First-principles data

[r²SCAN with a full core hole] amorphous InGaZnO4, O atom (neighbours Zn at 1.98 Å (which has 4 O), In at 2.08 Å (5 O), In at 2.13 Å (4 O), Ga at 2.32 Å (4 O); 2.23 Å from the defect) at an O vacancy (charge 0; the missing O was bonded to 1 In, 2 Ga and 1 Zn; nearest metals Ga at 1.5 Å, Ga at 1.7 Å, Zn at 2.2 Å, In at 2.4 Å and Ga at 3.5 Å) (remark: such values missed their lab check; a learned potential made the glass): shift of the onset of the O K-edge absorption (relative to the same atom without the defect) = -0.10 eV, shift of the centroid of the O K-edge absorption (relative to the same atom without the defect) = -0.13 eV